First-principles data

r2SCAN predicts that Ba2VS3F2 in Pnma has a vibrational free energy (50 K) of 35 meV/atom, a vibrational free energy (100 K) of 32 meV/atom, a vibrational free energy (200 K) of 13 meV/atom, a vibrational free energy (298 K) of -15 meV/atom, a vibrational free energy (600 K) of -145 meV/atom and a vibrational free energy (1000 K) of -375 meV/atom.

HSE06 + spin-orbit coupling predicts that hole transport in Sr4Bi2O in I4/mmm has a Seebeck coefficient at 600 K (doping 1e+18 per cm³) of 493 μV/K, a Seebeck coefficient at 600 K (doping 1e+19 per cm³) of 301 μV/K and a Seebeck coefficient at 600 K (doping 1e+20 per cm³) of 135 μV/K.

r²SCAN+U predicts that Sr2FeO3 in Immm (temperature: 300 K) has a median free path (heat carriers) of 24 nm, a median speed (heat carriers) of 3.2 km/s and a median lifetime (heat carriers) of 6.7 ps.

r2SCAN gives Sb3AsS6 in Cmc21 (remark: signs depend on the cell's orientation) a second-harmonic coefficient (d32) of -32.2 pm/V, a second-harmonic coefficient (d33) of -29.2 pm/V and a second-harmonic coefficient (d31) of -28.5 pm/V.

r²SCAN+rVV10 and r²SCAN gives Sc2Te3 in P21/m a mean longitudinal polar phonon of 29 meV.

r²SCAN+rVV10 gives CdBeTe2 in Pna2_1 (temperature: 600 K) a median free path (heat carriers) of 110 nm, a median speed (heat carriers) of 1.8 km/s and a median lifetime (heat carriers) of 43 ps.

r²SCAN+U predicts that MgMn2WO6 in P2_1/c (temperature: 300 K) has a frequency below which heat is carried in 100 nm grains (50%) of 71 cm-1 and a frequency below which heat is carried in 100 nm grains (90%) of 304 cm-1.

r2SCAN gives Cu6SnO8 in Fm-3m a net moment of 0.00 μB/atom.

r²SCAN+rVV10 predicts that RbLi(NH2)2 in Pnma has an energy above hull of 0.0 meV/atom, a cohesive energy of 3.21 eV/atom and a density of 2.52 g/cm³.

HSE06 gives ZrAsO4 in Cm an electronic permittivity of 3.49, a refractive index of 1.87, a birefringence of 0.144, a reflectance below the gap of 0.091 and an electronic polarisability of 9.66 Å³ per formula unit.

r²SCAN + spin-orbit coupling predicts that holes in CdBeSe2 in Cm has a highest power factor over relaxation time (300 K) of 6.3 ×10¹⁰ W/(m K² s), a highest power factor over relaxation time (600 K) of 18 ×10¹⁰ W/(m K² s) and a highest power factor over relaxation time (900 K) of 29 ×10¹⁰ W/(m K² s).

r²SCAN + spin-orbit coupling gives n-type carriers in ZrNb3O6 in R-3 (remark: The undoped crystal's own electrons and holes change the coefficient by 10 μV/K or more up to 10¹⁸ per cm³ at 900 K, and the second set's often at heavier doping and lower temperature too. Those values hang on the gap, and on giving electrons and holes the same relaxation time. r2SCAN usually makes a gap too narrow. HSE06 gives these bands a gap of 1.93 eV) a Seebeck coefficient at 600 K (doping 1e+18 per cm³) of -762 μV/K, a Seebeck coefficient at 600 K (doping 1e+19 per cm³) of -563 μV/K, a Seebeck coefficient at 600 K (doping 1e+20 per cm³) of -364 μV/K and a Seebeck coefficient at 600 K (doping 1e+21 per cm³) of -158 μV/K.

r²SCAN+rVV10 gives CsNdS2 in R-3m a highest phonon frequency of 282 cm-1, a highest longitudinal phonon frequency at gamma of 282 cm-1, a mean phonon frequency of 146 cm-1, a Debye temperature of the mean phonon frequency of 280 K, a widest phonon gap of 21 cm-1 and a zero point energy of 27.2 meV/atom.

r²SCAN+rVV10 gives Rb2Te5 in C2/m (at 300 K) a frequency below which heat is carried in 100 nm grains (50%) of 31 cm-1 and a frequency below which heat is carried in 100 nm grains (90%) of 92 cm-1.

r²SCAN+U and HSE06 gives K3CrO4 in Fmm2 a largest longitudinal e of 0.45 C/m², a largest longitudinal d of 9.4 pC/N, a largest shear d of 18.2 pC/N, a size of hydrostatic d of 11.8 pC/N, a largest longitudinal g of 132 mV m/N and a largest thickness coupling k2 of 5.4 %.

r2SCAN gives K2CdCr2O8·2H2O in P-1 a vibrational free energy (50 K) of 118 meV/atom, a vibrational free energy (100 K) of 116 meV/atom, a vibrational free energy (200 K) of 105 meV/atom, a vibrational free energy (298 K) of 87 meV/atom, a vibrational free energy (600 K) of 2 meV/atom and a vibrational free energy (1000 K) of -160 meV/atom.